First-principles data

C3 W2 Zr1 (P-3m1) by LAK (remark: doubtful: it includes the strain energy of another functional's geometry) -> ΔE_f -0.14 eV/atom
PbHgS2 (P3m1) by PET-MAD-S 1.6 (machine-learned potential) (remark: doubtful: it includes the strain energy of another functional's geometry) -> ΔE_f -0.33 eV/atom